Simulation summary

| Crystal | Space group | Case | Theory | Result |
|---|---|---|---|---|
| BaAgSn | P4/nmm, #129 | - | SOGGA | formation energy from the elements -0.49 eV per atom |
| BaSrIr4Ge4 | Cmmm | on the lattice of SrCaIr4Ge4 | LDA+U | average DOS within approximately ±0.2 eV of the Fermi level 0.282 states/eV per atom |